Simulation summary

r2SCANh gives Mg15Zn8GeSe16S8 (P1) a cell volume per atom of 24.0 Å3/atom. HSE06 gives Sc2SiTe (P63/mmc) a calculated band gap of 0.00 eV.